Calculated properties

| crystal | space group | theory | result |
|---|---|---|---|
| tetragonal PtGdInGe2 | No. 119 | SevenNet-l3i5 (machine-learned potential) | Hill shear modulus 6.72 GPa; aggregate Young's modulus Y (VRH) 19.66 GPa; c11 97.93 GPa; c12 88.06 GPa; c13 79.63 GPa; c33 105.6 GPa |
| LiSeSbS | Pm | r2SCAN meta-GGA | Hill shear modulus 16.94 GPa; aggregate Young's modulus Y (VRH) 41.79 GPa; ν_VRH 0.233; polycrystalline longitudinal elastic wave velocity v_l 3.395 km/s; polycrystalline shear wave velocity 2.003 km/s; Debye temperature from elastic constants 230.5 K |
| rhombohedral CdBaS2 | No. 166 | PET-OMat-S (machine-learned potential) | Hill shear modulus 4.38 GPa; aggregate Young's modulus Y (VRH) 12.40 GPa; c11 29.73 GPa; c12 16.61 GPa; c13 20.72 GPa; c33 65.05 GPa |
| tetragonal Fe2YSiP | No. 107 | MACE-MPA-0 (machine-learned potential) | Hill shear modulus 85.03 GPa; aggregate Young's modulus Y (VRH) 211.1 GPa; c11 251.1 GPa; c12 76.35 GPa; c13 94.30 GPa; c33 196.8 GPa |